Computed values

We ran optB86b-vdW on r²SCAN geometries on germanium at the tantalum position in TaN (space group P-6m2) (rich limits from the elemental reference phases or the onset of spontaneous vacancy formation, neglecting secondary compound phases) (remark: not checked against measurements) and found that its solution energy (Ta-rich, Ge from bulk Ge) is 4.40 eV and its solution energy (N-rich, Ge from bulk Ge) is 1.73 eV.